Relaxed structures from a DFT study of interstitial Be at the Ga core of the 30° Shockley partial in GaSb (F-43m)

They can include metastable forms and reference structures, such as a clean host or a free molecule. Learned potentials proposed many of the starting structures, and made any amorphous part.

The defect in the dipole's cell (BeGa288Sb288, charge +2), relaxed in r2SCAN:
577
Lattice="23.1983 -21.2788 1.0439 21.9976 21.2788 -0.9209 0 0 17.3492" pbc="T T T"
Sb 13.511 10.175 -0.384
Ga 31.069 11.061 -0.304
Sb 18.598 6.634 -0.193
Sb 26.121 6.624 -0.158
Ga 21.106 7.511 -0.159
Ga 28.609 7.515 -0.217
Sb 21.079 10.165 -0.174
Sb 28.583 10.162 -0.222
Ga 16.036 11.046 -0.249
Ga 23.583 11.047 -0.168
Sb 16.061 13.712 -0.223
Ga 26.085 14.588 -0.161
Sb 23.7 3.082 -0.071
Ga 18.666 3.982 -0.121
Ga 26.187 3.973 -0.1
Sb 23.585 13.703 -0.131
Ga 18.583 14.586 -0.141
Sb 18.648 17.248 -0.051
Sb 26.113 17.242 -0.083
Ga 21.172 18.15 -0.025
Sb 21.349 -0.451 0.082
Ga 16.457 0.447 0.065
Ga 23.841 0.431 0.062
Ga 21.503 -3.102 0.2
Ga 29.094 -3.128 0.229
Sb 14.014 -0.484 0.156
Sb 34.179 -3.843 0.309
Ga 14.035 -3.146 0.309
Ga 11.605 -6.825 0.504
Ga 34.213 -6.527 0.526
Sb 11.624 -4.214 0.512
Sb 9.075 -7.585 0.646
Ga 6.601 -3.131 0.775
Ga 36.737 -3.154 0.888
Sb 6.643 -0.454 0.934
Ga 4.208 0.481 1.046
Sb 44.58 -0.46 1.191
Ga 42.105 0.45 1.262
Ga 34.897 0.698 1.257
Sb 4.565 3.12 1.306
Sb 37.192 -0.516 1.378
Ga 7.122 3.986 1.377
Sb 7.178 6.647 1.481
Ga 37.367 4.105 1.586
Sb 37.372 6.731 1.647
Ga 9.715 7.496 1.696
Sb 12.356 3.041 1.836
Sb 34.886 3.265 1.779
Ga 32.346 7.572 1.828
Sb 32.34 10.209 1.844
Ga 12.248 11.095 1.753
Sb 14.806 6.631 1.868
Sb 29.878 6.637 1.938
Sb 17.305 10.172 1.935
Sb 10.36 -0.676 2.007
Ga 14.862 3.972 1.954
Ga 29.924 3.984 1.975
Sb 22.365 6.624 2.019
Ga 17.323 7.513 1.959
Ga 24.862 7.508 2.008
Sb 24.833 10.16 1.997
Ga 19.819 11.048 1.992
Ga 27.329 11.041 1.955
Sb 19.835 13.706 2.029
Sb 27.325 13.69 1.988
Ga 22.344 14.592 2.049
Sb 32.67 -0.434 2.113
Sb 19.936 3.089 2.072
Sb 27.451 3.083 2.072
Ga 22.434 3.972 2.083
Sb 22.395 17.249 2.135
Ga 24.903 18.149 2.114
Sb 25.134 -0.459 2.233
Ga 20.096 0.441 2.246
Ga 27.623 0.433 2.198
Sb 17.609 -0.451 2.293
Ga 12.73 0.435 2.268
Sb 20.269 -18.164 2.383
Ga 22.777 -17.26 2.35
Sb 22.838 -14.606 2.431
Ga 25.352 -13.72 2.443
Ga 22.839 -6.638 2.444
Sb 22.783 -3.985 2.374
Ga 17.755 -3.103 2.4
Ga 25.29 -3.111 2.375
Ga 17.872 -13.685 2.488
Sb 25.375 -11.062 2.475
Sb 17.862 -11.042 2.519
Ga 20.363 -10.165 2.474
Ga 27.892 -10.182 2.523
Sb 20.336 -7.516 2.459
Sb 27.89 -7.521 2.495
Ga 15.315 -6.658 2.539
Sb 15.273 -4.006 2.486
Sb 30.375 -3.969 2.47
Ga 32.908 -3.09 2.483
Ga 30.41 -6.636 2.569
Ga 10.332 -3.264 2.618
Sb 32.937 -11.102 2.688
Ga 12.847 -10.212 2.663
Sb 12.834 -7.574 2.696
Sb 35.464 -7.501 2.731
Ga 7.818 -6.712 2.829
Sb 7.835 -4.071 2.889
Ga 37.999 -6.684 2.986
Ga 8.101 0.45 2.996
Sb 38.047 -4.019 3.06
Ga 40.59 -3.136 3.166
Sb 3.046 -0.462 3.219
Ga 0.578 0.457 3.286
Sb 40.854 -0.472 3.422
Ga 38.415 0.496 3.523
Sb 8.428 3.064 3.533
Sb 38.543 3.152 3.73
Ga 36.12 7.567 3.841
Ga 10.996 3.879 3.928
Sb 10.99 6.57 3.898
Ga 33.594 4.09 3.961
Sb 33.617 6.721 3.974
Ga 13.509 7.496 4.009
Sb 13.509 10.176 3.952
Ga 31.08 11.069 4.026
Sb 18.592 6.628 4.146
Ga 28.617 7.519 4.112
Sb 28.591 10.168 4.11
Ga 16.033 11.047 4.093
Sb 16.056 13.713 4.123
Sb 16.147 3.088 4.167
Sb 31.168 3.12 4.161
Ga 18.66 3.972 4.22
Ga 26.19 3.977 4.23
Sb 26.127 6.628 4.174
Ga 21.101 7.508 4.18
Sb 21.079 10.165 4.163
Ga 23.584 11.049 4.17
Sb 23.596 13.706 4.205
Ga 18.577 14.587 4.199
Ga 26.099 14.594 4.175
Ga 31.379 0.479 4.269
Sb 23.705 3.084 4.26
Sb 18.63 17.249 4.289
Sb 26.148 17.253 4.252
Ga 21.152 18.146 4.317
Sb 21.386 -0.454 4.403
Sb 28.901 -0.46 4.383
Ga 16.293 0.444 4.432
Ga 23.866 0.434 4.38
Sb 24.001 -18.161 4.512
Ga 26.524 -17.261 4.528
Ga 21.515 -3.106 4.532
Sb 13.791 -0.478 4.548
Ga 19.05 -17.248 4.571
Sb 19.092 -14.595 4.644
Sb 26.596 -14.606 4.616
Ga 21.597 -13.711 4.608
Sb 21.607 -11.057 4.641
Ga 24.116 -10.177 4.64
Sb 24.099 -7.521 4.622
Ga 19.079 -6.644 4.629
Ga 26.613 -6.649 4.649
Sb 19.022 -3.992 4.565
Sb 26.56 -3.99 4.572
Ga 14.009 -3.126 4.649
Ga 29.075 -3.115 4.607
Ga 29.12 -13.729 4.683
Sb 29.154 -11.066 4.707
Ga 16.608 -10.178 4.701
Sb 16.583 -7.531 4.692
Sb 14.118 -11.082 4.795
Ga 31.68 -10.191 4.83
Sb 31.689 -7.513 4.774
Ga 11.544 -6.648 4.85
Sb 34.22 -3.909 4.769
Ga 34.211 -6.601 4.876
Sb 11.521 -3.98 4.864
Sb 9.067 -7.567 4.981
Ga 6.661 -3.147 5.107
Ga 36.772 -3.145 5.232
Sb 6.904 -0.48 5.214
Ga 4.403 0.45 5.343
Sb 37.099 -0.48 5.627
Sb 44.511 -0.465 5.551
Ga 42.045 0.456 5.629
Sb 4.591 3.107 5.635
Ga 7.135 3.977 5.697
Sb 7.188 6.64 5.807
Ga 37.375 4.1 5.935
Sb 37.367 6.728 5.997
Ga 9.72 7.492 6.028
Ga 34.845 0.712 6.081
Sb 34.867 3.3 6.14
Ga 12.251 11.083 6.097
Sb 12.318 3.023 6.192
Sb 14.793 6.618 6.21
Ga 32.347 7.57 6.158
Sb 32.339 10.206 6.174
Ga 14.843 3.951 6.299
Ga 29.903 4.005 6.327
Sb 29.871 6.651 6.278
Ga 17.314 7.503 6.299
Ga 24.866 7.504 6.343
Sb 17.301 10.165 6.273
Sb 24.834 10.155 6.333
Ga 19.817 11.044 6.328
Ga 27.33 11.033 6.291
Sb 27.321 13.681 6.33
Sb 19.943 3.088 6.406
Sb 27.438 3.085 6.406
Ga 22.44 3.97 6.417
Sb 22.369 6.623 6.353
Sb 19.836 13.704 6.363
Ga 22.346 14.593 6.381
Ga 24.907 18.155 6.439
Sb 32.582 -0.469 6.526
Ga 20.121 0.44 6.546
Ga 27.594 0.433 6.522
Sb 22.398 17.251 6.465
Sb 17.642 -0.457 6.565
Sb 25.112 -0.462 6.566
Sb 20.254 -18.161 6.726
Ga 22.766 -17.259 6.692
Sb 22.772 -3.989 6.717
Ga 17.76 -3.108 6.723
Ga 25.274 -3.113 6.72
Sb 22.83 -14.605 6.771
Ga 17.869 -13.689 6.83
Ga 25.343 -13.717 6.784
Sb 25.369 -11.061 6.814
Ga 20.36 -10.168 6.815
Sb 20.331 -7.518 6.802
Sb 27.881 -7.528 6.838
Ga 22.835 -6.642 6.785
Sb 15.278 -4.012 6.804
Sb 30.357 -3.988 6.827
Ga 12.568 0.419 6.768
Sb 17.859 -11.044 6.863
Ga 27.887 -10.188 6.865
Ga 15.321 -6.663 6.862
Ga 30.401 -6.655 6.921
Ga 32.886 -3.121 6.898
Sb 32.938 -11.107 7.027
Ga 12.847 -10.218 6.961
Sb 12.838 -7.581 6.959
Sb 35.465 -7.516 7.089
Ga 10.304 -3.261 7.143
Ga 7.814 -6.726 7.177
Ga 37.993 -6.669 7.328
Sb 7.814 -4.088 7.263
Sb 38.036 -3.998 7.427
Ga 40.58 -3.131 7.511
Sb 3.087 -0.454 7.487
Ga 7.937 0.477 7.498
Ga 0.609 0.455 7.573
Sb 10.288 -0.67 7.755
Sb 40.751 -0.461 7.77
Ga 38.278 0.494 7.897
Sb 8.393 3.088 7.888
Sb 38.522 3.145 8.086
Sb 10.981 6.577 8.241
Ga 36.107 7.59 8.187
Ga 10.976 3.892 8.277
Ga 33.567 4.104 8.333
Sb 33.605 6.733 8.318
Ga 13.504 7.499 8.35
Sb 13.508 10.178 8.297
Ga 16.033 11.051 8.429
Ga 31.074 11.051 8.361
Sb 16.166 3.083 8.501
Sb 31.142 3.125 8.499
Sb 18.6 6.632 8.48
Sb 26.123 6.621 8.513
Ga 21.107 7.509 8.514
Ga 28.611 7.514 8.458
Sb 21.08 10.163 8.498
Sb 28.585 10.16 8.451
Ga 23.584 11.045 8.505
Sb 16.058 13.72 8.459
Sb 23.587 13.7 8.541
Ga 18.581 14.591 8.532
Ga 26.087 14.585 8.511
Ga 31.265 0.482 8.63
Sb 23.699 3.08 8.6
Ga 18.668 3.979 8.553
Ga 26.186 3.97 8.574
Sb 26.115 17.24 8.589
Sb 18.637 17.253 8.625
Sb 21.351 -0.453 8.749
Sb 28.823 -0.472 8.715
Ga 16.458 0.446 8.739
Ga 23.845 0.429 8.724
Ga 21.163 18.151 8.65
Sb 24.007 -18.163 8.842
Sb 14.016 -0.486 8.83
Ga 19.036 -17.256 8.915
Ga 26.531 -17.265 8.854
Sb 26.598 -14.61 8.945
Ga 21.589 -13.718 8.949
Sb 19.009 -3.986 8.906
Sb 26.546 -3.999 8.913
Ga 21.506 -3.104 8.875
Sb 19.083 -14.603 8.986
Ga 29.126 -13.742 9.015
Sb 21.604 -11.063 8.979
Sb 29.154 -11.076 9.044
Ga 16.597 -10.174 9.041
Ga 24.111 -10.183 8.981
Sb 16.569 -7.526 9.033
Sb 24.094 -7.528 8.961
Ga 26.604 -6.656 8.992
Ga 19.067 -6.639 8.969
Ga 14.037 -3.148 8.982
Ga 29.055 -3.123 8.964
Sb 14.095 -11.047 9.136
Sb 31.684 -7.52 9.123
Ga 31.678 -10.198 9.171
Ga 11.607 -6.828 9.178
Ga 34.206 -6.606 9.227
Sb 11.626 -4.216 9.186
Sb 34.214 -3.916 9.157
Sb 9.079 -7.593 9.316
Ga 6.603 -3.132 9.447
Ga 36.759 -3.096 9.599
Sb 6.649 -0.456 9.605
Ga 4.216 0.48 9.716
Sb 44.548 -0.457 9.859
Ga 42.061 0.45 9.931
Sb 4.567 3.119 9.98
Sb 36.976 -0.434 10.054
Ga 7.123 3.985 10.052
Sb 7.178 6.646 10.158
Ga 37.33 4.081 10.286
Sb 37.357 6.713 10.331
Ga 9.715 7.493 10.373
Ga 12.248 11.091 10.442
Sb 12.357 3.041 10.51
Sb 34.827 3.277 10.481
Sb 14.807 6.631 10.542
Ga 32.341 7.579 10.504
Sb 32.337 10.214 10.518
Ga 14.864 3.972 10.628
Sb 29.87 6.648 10.622
Ga 17.324 7.511 10.632
Sb 17.307 10.17 10.607
Ga 27.33 11.04 10.629
Sb 10.363 -0.676 10.682
Sb 19.938 3.088 10.746
Ga 29.906 3.999 10.684
Sb 22.367 6.622 10.692
Ga 24.864 7.506 10.682
Sb 24.834 10.158 10.67
Ga 19.821 11.046 10.663
Sb 19.837 13.705 10.698
Sb 27.326 13.689 10.661
Ga 22.346 14.591 10.72
Sb 32.465 -0.497 10.798
Sb 27.439 3.082 10.752
Ga 22.437 3.969 10.758
Sb 22.397 17.248 10.803
Ga 24.905 18.148 10.784
Sb 25.11 -0.464 10.907
Ga 12.733 0.435 10.942
Ga 20.102 0.44 10.918
Ga 27.588 0.43 10.883
Ga 22.768 -17.265 11.025
Sb 17.613 -0.451 10.966
Ga 34.764 0.703 10.95
Sb 20.257 -18.167 11.06
Sb 22.831 -14.611 11.106
Ga 25.346 -13.726 11.119
Sb 20.33 -7.521 11.135
Ga 22.833 -6.643 11.122
Sb 22.775 -3.99 11.055
Ga 17.757 -3.103 11.074
Ga 25.281 -3.115 11.069
Ga 17.858 -13.695 11.169
Sb 25.367 -11.069 11.152
Sb 17.855 -11.05 11.197
Ga 20.357 -10.172 11.151
Ga 27.884 -10.193 11.201
Sb 27.874 -7.534 11.178
Ga 15.315 -6.659 11.214
Sb 15.274 -4.006 11.161
Sb 30.341 -3.992 11.178
Ga 12.846 -10.213 11.341
Ga 30.391 -6.655 11.268
Ga 10.333 -3.264 11.29
Ga 32.868 -3.124 11.283
Sb 32.936 -11.105 11.37
Sb 12.834 -7.574 11.372
Sb 35.464 -7.505 11.44
Ga 7.82 -6.714 11.497
Sb 7.836 -4.072 11.56
Ga 37.994 -6.662 11.663
Ga 8.104 0.449 11.671
Sb 38.032 -3.991 11.768
Ga 40.586 -3.136 11.85
Sb 3.05 -0.463 11.883
Ga 0.583 0.456 11.941
Sb 40.827 -0.474 12.098
Ga 38.359 0.435 12.214
Sb 8.429 3.064 12.207
Sb 38.529 3.11 12.409
Ga 36.114 7.566 12.524
Ga 10.996 3.879 12.603
Ga 33.569 4.149 12.648
Sb 10.991 6.569 12.574
Sb 13.512 10.171 12.633
Sb 33.597 6.766 12.673
Ga 13.511 7.493 12.685
Ga 31.076 11.078 12.698
Sb 16.148 3.087 12.84
Sb 31.164 3.105 12.843
Sb 18.594 6.627 12.819
Ga 28.612 7.525 12.796
Sb 21.08 10.164 12.836
Sb 28.588 10.174 12.789
Ga 16.034 11.046 12.763
Ga 23.585 11.048 12.843
Sb 16.06 13.712 12.79
Ga 26.1 14.595 12.848
Sb 23.703 3.083 12.939
Ga 18.662 3.971 12.894
Ga 26.187 3.977 12.914
Sb 26.124 6.629 12.851
Ga 21.103 7.507 12.854
Sb 23.597 13.706 12.878
Ga 18.582 14.581 12.87
Sb 26.149 17.253 12.925
Ga 31.268 0.445 12.962
Sb 18.642 17.24 12.958
Ga 21.16 18.144 12.986
Sb 21.383 -0.455 13.082
Sb 28.816 -0.481 13.083
Ga 16.297 0.444 13.106
Ga 23.863 0.433 13.065
Sb 24.002 -18.162 13.183
Ga 19.03 -17.259 13.246
Ga 26.525 -17.261 13.2
Sb 19.019 -3.993 13.242
Ga 21.51 -3.107 13.212
Sb 13.794 -0.477 13.223
Sb 19.083 -14.605 13.32
Sb 26.596 -14.606 13.29
Ga 21.589 -13.718 13.284
Sb 21.602 -11.063 13.316
Ga 24.111 -10.181 13.317
Sb 24.093 -7.526 13.299
Ga 26.604 -6.651 13.334
Ga 19.077 -6.644 13.305
Sb 26.563 -3.996 13.26
Ga 14.01 -3.124 13.323
Ga 29.084 -3.133 13.349
Ga 29.121 -13.728 13.359
Sb 29.155 -11.064 13.383
Ga 16.607 -10.178 13.378
Sb 16.582 -7.531 13.368
Sb 14.118 -11.082 13.474
Ga 31.678 -10.182 13.509
Sb 31.692 -7.507 13.463
Ga 11.544 -6.645 13.525
Sb 11.521 -3.977 13.538
Ga 34.805 0.715 13.473
Ga 34.203 -6.547 13.56
Sb 34.13 -3.862 13.599
Sb 9.065 -7.56 13.654
Ga 6.662 -3.148 13.779
Ga 36.712 -3.129 13.932
Sb 6.903 -0.481 13.886
Ga 4.402 0.451 14.013
Sb 44.535 -0.466 14.207
Ga 42.08 0.459 14.27
Sb 4.592 3.108 14.308
Sb 37.075 -0.467 14.436
Ga 7.136 3.978 14.371
Sb 7.189 6.642 14.482
Ga 37.363 4.059 14.609
Sb 37.357 6.697 14.673
Ga 9.721 7.496 14.702
Sb 34.855 3.231 14.8
Ga 32.324 7.608 14.842
Ga 12.252 11.093 14.771
Sb 12.318 3.022 14.867
Sb 14.794 6.614 14.885
Sb 17.302 10.164 14.944
Sb 32.331 10.235 14.854
Ga 14.844 3.948 14.974
Ga 29.914 3.995 15.01
Sb 22.368 6.624 15.03
Sb 29.867 6.646 14.957
Ga 17.315 7.502 14.971
Ga 24.865 7.506 15.02
Sb 24.833 10.158 15.009
Ga 19.818 11.043 15.002
Ga 27.328 11.038 14.969
Sb 19.838 13.702 15.037
Sb 27.319 13.685 15.007
Sb 32.61 -0.583 15.085
Sb 19.942 3.089 15.083
Sb 27.442 3.086 15.088
Ga 22.439 3.972 15.095
Ga 22.347 14.592 15.055
Sb 22.402 17.25 15.137
Ga 24.91 18.156 15.113
Sb 17.643 -0.456 15.242
Ga 20.122 0.441 15.225
Ga 27.572 0.435 15.228
Sb 25.098 -0.464 15.258
Sb 20.261 -18.159 15.392
Ga 22.77 -17.255 15.362
Sb 22.837 -14.601 15.443
Sb 22.769 -3.991 15.395
Ga 17.758 -3.107 15.399
Ga 25.272 -3.117 15.4
Ga 12.567 0.419 15.442
Ga 17.857 -13.702 15.505
Ga 25.349 -13.708 15.457
Sb 17.854 -11.055 15.538
Sb 25.379 -11.051 15.488
Ga 20.355 -10.175 15.491
Ga 27.898 -10.166 15.539
Sb 20.327 -7.523 15.478
Sb 27.904 -7.504 15.512
Ga 15.321 -6.659 15.538
Ga 22.83 -6.645 15.462
Sb 15.276 -4.009 15.48
Sb 30.522 -3.909 15.498
Be 32.879 -3.061 15.532
Ga 12.846 -10.212 15.637
Sb 12.837 -7.575 15.634
Ga 30.414 -6.574 15.592
Sb 32.941 -11.103 15.701
Sb 35.464 -7.507 15.758
Ga 10.303 -3.26 15.817
Ga 7.813 -6.724 15.853
Sb 7.812 -4.086 15.939
Ga 37.997 -6.674 15.993
Sb 38.053 -4.008 16.08
Ga 34.81 0.706 16.089
Ga 40.599 -3.143 16.179
Sb 3.092 -0.453 16.159
Ga 0.616 0.458 16.242
Ga 7.932 0.476 16.173
Sb 10.286 -0.669 16.429
Sb 40.865 -0.48 16.422
Ga 38.428 0.461 16.604
Sb 8.39 3.087 16.563
Sb 38.547 3.127 16.754
Sb 10.981 6.577 16.914
Ga 36.111 7.595 16.853
Ga 10.974 3.892 16.951
Ga 33.584 4.137 17.023
Sb 33.603 6.759 16.974
Ga 13.505 7.496 17.023
Sb 16.165 3.084 17.177
Sb 31.181 3.085 17.158
Ga 31.339 0.418 17.265
Sb 28.86 -0.472 17.386
Sb 24.009 -18.16 17.513
Ga 26.533 -17.262 17.526
Ga 19.048 -17.253 17.585
Sb 26.603 -14.605 17.618
Ga 21.596 -13.714 17.621
Sb 24.1 -7.524 17.635
Ga 19.067 -6.637 17.644
Sb 19.008 -3.985 17.581
Sb 26.572 -3.993 17.578
Sb 19.092 -14.601 17.656
Ga 29.13 -13.733 17.688
Sb 21.609 -11.06 17.653
Sb 29.162 -11.065 17.716
Ga 16.6 -10.17 17.713
Ga 24.116 -10.178 17.654
Sb 16.57 -7.523 17.707
Ga 26.611 -6.648 17.659
Sb 14.099 -11.043 17.806
Ga 31.685 -10.176 17.839
Sb 31.704 -7.496 17.777
